formula, case, method, remark, Q_Bader/A of the lower Rh [e/nm²], net charge per unit area of the TiN from Bader analysis [e/nm²], net Bader charge per unit area of the upper Rh [e/nm²]
fcc Rh(111)/TiN(001)/fcc Rh(111) junction with 2 atomic layers of rock-salt TiN, "stack listed bottom to top, 16:11:16 surface unit cells, maximum strain 1.6%, twist between close-packed rows of successive crystals 4° then 4°, leads aligned", r2SCAN, an idealized interface, -2.6, 5.2, -2.6